crystal, space group, case, method, remark, specific surface energy [J m⁻²]
rhombohedral InGaS3, R32, "(10-10)-oriented surface, 3.7-Å-thick slab", DFT-PBE, doubtful: it includes the strain energy of another functional's geometry, -0.02